DFT results

Formula; Space group; Case; Functional; ρ(300 K) [μΩ cm]
NbW2B2; P4/mbm; -; PBEsol; 29
Mo2W; Cmme; in the unit cell of NbMo2; PBEsol; 7
GaPd3Ca2; R-3m; -; r²SCAN; 15
Au2Ag2Al; I4/mmm; -; PBEsol; 6
WNb; Pm-3m; -; PBEsol; 4
Ti6Si2C; P-62m; -; PBEsol; 19
ZnPd2Y3; P4/mmm; -; r²SCAN; 24
AlTiC2; P4/mmm; -; PBEsol; 17